We ran PBEsol on the neutral hydrogen interstitial (H(i)) in Al8As7Sb (space group Pm, monoclinic) (32-atom cell) (remark: doubtful) and found that its total magnetization of the cell is 0.266 μB and its maximum site-projected spin moment is 0.045 μB.
We ran r2SCAN on ZnCdSi2Bi4 (space group I-4, tetragonal) and found that its theoretical band-gap energy is 0.00 eV.
When In3GaN2As2 (space group Pm, monoclinic) is calculated with SevenNet-l3i5 (machine-learned potential), the longitudinal sound speed in the polycrystalline material is 3.831 km/s, the polycrystalline transverse sound velocity is 1.737 km/s and the θD from the mean sound velocity is 214.6 K.
When PdAuIn8 (space group C222) is calculated with MACE-MPA-0 (machine-learned potential), the polycrystalline transverse sound velocity is 0.915 km/s and the θD from the mean sound velocity is 105.8 K.
We ran PBEsol on the (10-10) surface of Li6AgZn (space group R-3m) (6.5 Å film) and found that its theoretical band-gap energy is 0.00 eV.
We ran PBE on WZr2TiN4 (space group P4/mmm, tetragonal) and found that its volume is 11.0 Å³/atom.
When a 2D sheet of TaSeS is calculated with PBEsol (remark: doubtful), the average DOS within approximately ±0.4 eV of the Fermi level is 0.618 states/eV per atom.
When Ge2Sb2Te5 (space group Cm, monoclinic) is calculated with PBEsol, the minimum interatomic distance is 2.739 Å.
When a 2D sheet of Ir3RhAs4I4 is calculated with PBEsol, the theoretical band-gap energy is 0.00 eV.
We ran PBEsol on a neutral rhodium antisite on the cobalt site (RhCo) (site 2 of 2) in RhCoNiAl3 (space group Immm, orthorhombic) (24-atom cell) and found that its average DOS within approximately ±0.4 eV of the Fermi level is 0.516 states/eV per atom, its spin polarization near EF is 1.68 %, its total magnetization of the cell is 0.877 μB and its maximum site-projected spin moment is 0.341 μB.
We ran rev-vdW-DF2 on Ta2AsP (space group Imm2, orthorhombic) (remark: doubtful: the average over energy may be far from the value at the Fermi level itself, and can even change the other way) and found that its average DOS within approximately ±0.4 eV of the Fermi level is 0.199 states/eV per atom.
We ran PBE on a neutral titanium vacancy defect (VTi) (14-fold site) in Ti6GaBSb (space group P-6, hexagonal) (27-atom cell, from the pure elements) and found that its E_f is 3.44 eV.
We ran HSEsol on the (10-10) face of wurtzite ZnSe (space group P6_3mc, hexagonal) (6.9 Å film) and found that its theoretical minimum direct energy gap is 2.884 eV. Experiment gives bulk ZnSe (wurtzite, P63mc) a band gap of 2.8 eV (300 K, direct).
When a sheet of MoSeTe (space group Cm) (1 layer) is calculated with PBE+D3(BJ), the theoretical minimum direct energy gap is 1.334 eV.
We ran PBEsol+D3 on a 2D sheet of BiTeI (space group P6_3mc, hexagonal) (1 layer) and found that its hole effective mass (harmonic mean over directions) is 0.771 m₀.
We ran HSE06@PBE on HfSnO4 (space group I4_1md, tetragonal) and found that its theoretical widest DOS gap near the Fermi level EF is 4.064 eV and its theoretical gap between the highest occupied and lowest unoccupied levels is 4.064 eV.
When a neutral sulfur vacancy defect (VS) (site 3 of 3) in CeOS (space group P3m1, trigonal) (36-atom cell) is calculated with PBE0 (remark: doubtful), the theoretical widest DOS gap near the Fermi level EF is 1.097 eV.
When the (110) face of SrCaTe2 (space group P4/mmm, tetragonal) (16.2 Å film) is calculated with LDA, the ionization potential (IP) is 4.75 eV.
We ran PBE on Si4Sn3Ge (space group Pm-3m, cubic) and found that its heat of formation is 0.40 eV per atom.
We ran PBEsol on a neutral ruthenium vacancy defect (VRu) in RuNbO4 (space group Cmmm, orthorhombic) (24-atom cell, from the pure elements) and found that its E_f is 0.84 eV.
When a 2D sheet of ZrSeTe (space group P3m1, trigonal) (5 layers) is calculated with PBE+D3(BJ), the average nearest-neighbor distance is 2.751 Å, the thickness excluding van der Waals radii is 28.85 Å and the average spacing between neighboring layers is 6.354 Å.
We ran PBE on the (010) surface of CdHg2Zn3Se6 (space group Cm) (6.3 Å film) and found that its electron affinity χ is 4.36 eV.
We ran r2SCAN on the (0001) surface of alpha-Al2O3 (space group R-3c) (4.4 Å film) and found that its electron affinity χ is 1.81 eV. In experiments on Al2O3 (phase not stated), the electron affinity is 1.92 eV.
We ran PBEsol on Co2Ge (space group Pnma, orthorhombic) and found that its net spin moment is 0.27 μB/atom.